ilmenite TiFeO3 [R-3] was studied in GGA-PBEsol, where its lowest zone-center optical phonon frequency (negative if imaginary) equals 155.3 cm^-1.
Sc6Sn2SiTe3 [C2/m] (at 1.5 GPa) was studied in vdW-DF3-opt2, where its DOS within ~0.4 eV of EF equals 0.316 states/eV per atom.
Within GGA-PBEsol, 2H-YCuO2 [P63/mmc] (+1% biaxial strain in the (0001) plane) (remark: without LO-TO splitting) is found to have a top zone-centre optical mode of 728 cm^-1.
Ba₂ScO₃F [P4/nmm] (-1.6% uniaxial strain along [001]) was studied in r2SCAN+SOC, where its volume per atom equals 16.6 Å³ per atom.
Within HSE06 hybrid DFT, CaAg2SnSe4 [I-4] is found to have a CBM effective mass of 0.18 m_e.
Pt₂NiSi₆ [P-3m1] was studied in DFT-LDA, where its volume per atom equals 14.9 Å³ per atom.
Within HSE06 hybrid DFT, VZnGa₂ [P4/mmm] is found to have a bulk elastic modulus of 97 GPa.
ordered Sn₀.₂₅Si₀.₇₅ [P-3m1] was studied in GGA-PBEsol, where its volume per atom equals 23.3 Å³ per atom.